{"formula": "CrGaF6", "sg": "R-3", "xc": "DFT-HSE06", "electronic dielectric constant": 2.35, "optical index n": 1.53, "birefringence δ": 0.014, "sub-gap reflectivity R": 0.044, "clamped-ion polarisability [Å³ per formula unit]": 6.87}
{"formula": "K2C3O3N3H", "sg": "Cmcm", "xc": "DFT-r2SCAN", "electronic dielectric constant": 2.63, "ionic contribution to the dielectric constant": 3.61, "optical index n": 1.62, "birefringence δ": 0.292, "sub-gap reflectivity R": 0.056, "clamped-ion polarisability [Å³ per formula unit]": 12.5}
{"formula": "TiZrSr2O6", "sg": "I4/m", "xc": "DFT-HSE06", "electronic dielectric constant": 4.48, "optical index n": 2.12, "birefringence δ": 0.014, "sub-gap reflectivity R": 0.128, "clamped-ion polarisability [Å³ per formula unit]": 16.5}
{"formula": "CaBa3F8", "sg": "I4/mmm", "xc": "DFT-r2SCAN", "electronic dielectric constant": 2.27, "ionic contribution to the dielectric constant": 5.99, "optical index n": 1.51, "birefringence δ": 0.001, "sub-gap reflectivity R": 0.041, "clamped-ion polarisability [Å³ per formula unit]": 15.4}
{"formula": "Zn3HgS4", "sg": "P-43m", "xc": "DFT-HSE06", "electronic dielectric constant": 5.68, "optical index n": 2.38, "birefringence δ": 0.000, "sub-gap reflectivity R": 0.167, "clamped-ion polarisability [Å³ per formula unit]": 24.5}
{"formula": "AgBaSeF", "sg": "P4/nmm", "xc": "DFT-HSE06", "electronic dielectric constant": 4.91, "optical index n": 2.21, "birefringence δ": 0.260, "sub-gap reflectivity R": 0.143, "clamped-ion polarisability [Å³ per formula unit]": 12.1}
{"formula": "V2ScO6", "sg": "Cm", "xc": "DFT-HSE06", "electronic dielectric constant": 4.10, "optical index n": 2.02, "birefringence δ": 0.111, "sub-gap reflectivity R": 0.115, "clamped-ion polarisability [Å³ per formula unit]": 14.6}
{"formula": "VNbCa2O6", "sg": "P21/c", "xc": "DFT-HSE06", "electronic dielectric constant": 4.79, "optical index n": 2.19, "birefringence δ": 0.032, "sub-gap reflectivity R": 0.139, "clamped-ion polarisability [Å³ per formula unit]": 15.5}
{"formula": "Ca10Si3O12(SO4)3F2", "sg": "P-6", "xc": "DFT-HSE06", "electronic dielectric constant": 2.69, "optical index n": 1.64, "birefringence δ": 0.006, "sub-gap reflectivity R": 0.059, "clamped-ion polarisability [Å³ per formula unit]": 45.6}
{"formula": "CuYBaS3", "sg": "Cmcm", "xc": "DFT-HSE06", "electronic dielectric constant": 5.63, "optical index n": 2.37, "birefringence δ": 0.131, "sub-gap reflectivity R": 0.166, "clamped-ion polarisability [Å³ per formula unit]": 20.1}
{"formula": "MoSeS", "sg": "P-6m2", "xc": "DFT-HSE06", "electronic dielectric constant": 12.1, "optical index n": 3.48, "birefringence δ": 1.439, "sub-gap reflectivity R": 0.306, "clamped-ion polarisability [Å³ per formula unit]": 10.9}
{"formula": "MgCuYSe3", "sg": "P21/m", "xc": "DFT-r2SCAN", "electronic dielectric constant": 7.73, "ionic contribution to the dielectric constant": 9.96, "optical index n": 2.78, "birefringence δ": 0.281, "sub-gap reflectivity R": 0.222, "clamped-ion polarisability [Å³ per formula unit]": 21.3}
{"formula": "ZnCdTeSe", "sg": "Cc", "xc": "DFT-HSE06", "electronic dielectric constant": 6.72, "optical index n": 2.59, "birefringence δ": 0.031, "sub-gap reflectivity R": 0.196, "clamped-ion polarisability [Å³ per formula unit]": 17.6}
{"formula": "Sn3SrSe4", "sg": "Pm", "xc": "r²SCAN and r²SCAN+rVV10", "electronic dielectric constant": 13.3, "ionic contribution to the dielectric constant": 21.8, "optical index n": 3.65, "birefringence δ": 0.507, "sub-gap reflectivity R": 0.325, "clamped-ion polarisability [Å³ per formula unit]": 42.6}
{"formula": "Pt4Ti2HfSb4", "sg": "I-42m", "xc": "DFT-HSE06", "electronic dielectric constant": 16.0, "optical index n": 4.00, "birefringence δ": 0.100, "sub-gap reflectivity R": 0.360, "clamped-ion polarisability [Å³ per formula unit]": 47.9}
{"formula": "ZrMgN2", "sg": "R-3m", "xc": "DFT-HSE06", "electronic dielectric constant": 7.10, "optical index n": 2.67, "birefringence δ": 0.359, "sub-gap reflectivity R": 0.206, "clamped-ion polarisability [Å³ per formula unit]": 7.34}
{"formula": "TeS2O8", "sg": "C2/m", "xc": "DFT-HSE06", "electronic dielectric constant": 3.34, "optical index n": 1.83, "birefringence δ": 0.517, "sub-gap reflectivity R": 0.086, "clamped-ion polarisability [Å³ per formula unit]": 15.3}
{"formula": "Eu2GeSe4", "sg": "P21", "xc": "PBEsol+U", "electronic dielectric constant": 7.07, "ionic contribution to the dielectric constant": 6.14, "optical index n": 2.66, "birefringence δ": 0.055, "sub-gap reflectivity R": 0.206, "clamped-ion polarisability [Å³ per formula unit]": 30.5}
{"formula": "Ag5SbS4", "sg": "Cmc21", "xc": "DFT-HSE06", "electronic dielectric constant": 7.79, "optical index n": 2.79, "birefringence δ": 0.092, "sub-gap reflectivity R": 0.223, "clamped-ion polarisability [Å³ per formula unit]": 35.2}
{"formula": "MgSr2P2", "sg": "Ibam", "xc": "DFT-HSE06", "electronic dielectric constant": 6.76, "optical index n": 2.60, "birefringence δ": 0.103, "sub-gap reflectivity R": 0.197, "clamped-ion polarisability [Å³ per formula unit]": 20.7}
{"formula": "MoMg3N4", "sg": "Pmn21", "xc": "DFT-HSE06", "electronic dielectric constant": 4.73, "optical index n": 2.17, "birefringence δ": 0.077, "sub-gap reflectivity R": 0.137, "clamped-ion polarisability [Å³ per formula unit]": 13.5}
{"formula": "InCo2Nb2Sb", "sg": "I-42d", "xc": "DFT-r2SCAN", "electronic dielectric constant": 22.7, "ionic contribution to the dielectric constant": 12.5, "optical index n": 4.77, "birefringence δ": 0.011, "sub-gap reflectivity R": 0.427, "clamped-ion polarisability [Å³ per formula unit]": 21.8}
{"formula": "AlCuSeS", "sg": "Cc", "xc": "DFT-r2SCAN", "electronic dielectric constant": 6.47, "ionic contribution to the dielectric constant": 1.96, "optical index n": 2.54, "birefringence δ": 0.042, "sub-gap reflectivity R": 0.190, "clamped-ion polarisability [Å³ per formula unit]": 12.3}
{"formula": "Nb2AgO6", "sg": "P21/c", "xc": "DFT-HSE06", "electronic dielectric constant": 6.59, "optical index n": 2.57, "birefringence δ": 0.334, "sub-gap reflectivity R": 0.193, "clamped-ion polarisability [Å³ per formula unit]": 17.4}